Within r²SCAN, rhombohedral KLi₆TaO₆ (No. 166) is found to have a frequency of the highest phonon mode of 783 cm⁻¹, an ωLO,max at Γ of 744 cm⁻¹, a mean vibrational frequency of 405 cm⁻¹, a TD derived from the average phonon frequency of 778 K, a largest phonon DOS gap of 9 cm⁻¹ and a vibrational zero-point energy of 75.4 meV/atom.

Nb3Se4 (P63/m) was studied in r²SCAN, where its frequency of the highest phonon mode equals 296 cm⁻¹, its mean vibrational frequency equals 179 cm⁻¹, its TD derived from the average phonon frequency equals 343 K, its largest phonon DOS gap equals 0 cm⁻¹, its vibrational zero-point energy equals 33.2 meV/atom and its specific heat at constant volume at 298 K equals 0.274 J/g·K.

Within r²SCAN+rVV10, tetragonal AgIn₃As₂Se₂ (No. 115) (remark: may be too low, without LO-TO splitting) is found to have a frequency of the highest phonon mode of 236 cm⁻¹.

NiAs-type CrTe was studied in r²SCAN, where its frequency of the highest phonon mode equals 204 cm⁻¹, its mean vibrational frequency equals 119 cm⁻¹, its TD derived from the average phonon frequency equals 228 K, its largest phonon DOS gap equals 0 cm⁻¹, its vibrational zero-point energy equals 22.1 meV/atom and its specific heat at constant volume at 298 K equals 0.269 J/g·K.

Within r²SCAN, tetragonal Y₂Pd₂In (No. 127) is found to have a frequency of the highest phonon mode of 179 cm⁻¹, a mean vibrational frequency of 108 cm⁻¹, a TD derived from the average phonon frequency of 207 K, a largest phonon DOS gap of 0 cm⁻¹, a vibrational zero-point energy of 20.1 meV/atom and a specific heat at constant volume at 298 K of 0.241 J/g·K.

Within r²SCAN+rVV10, rhombohedral SrCa₈As₆ (No. 148) is found to have a frequency of the highest phonon mode of 264 cm⁻¹, an ωLO,max at Γ of 264 cm⁻¹, a mean vibrational frequency of 150 cm⁻¹, a TD derived from the average phonon frequency of 288 K, a largest phonon DOS gap of 0 cm⁻¹ and a vibrational zero-point energy of 27.9 meV/atom.

Within r²SCAN+rVV10, ilmenite-type TlSbO3 (R-3) is found to have a frequency of the highest phonon mode of 666 cm⁻¹, an ωLO,max at Γ of 663 cm⁻¹, a mean vibrational frequency of 329 cm⁻¹, a TD derived from the average phonon frequency of 631 K, a largest phonon DOS gap of 115 cm⁻¹ and a vibrational zero-point energy of 61.2 meV/atom.

tetragonal CoZrSbO₆ (No. 102) was studied in r²SCAN+U, where its frequency of the highest phonon mode equals 796 cm⁻¹, its mean vibrational frequency equals 372 cm⁻¹, its TD derived from the average phonon frequency equals 714 K, its largest phonon DOS gap equals 0 cm⁻¹, its vibrational zero-point energy equals 69.2 meV/atom and its specific heat at constant volume at 298 K equals 0.459 J/g·K.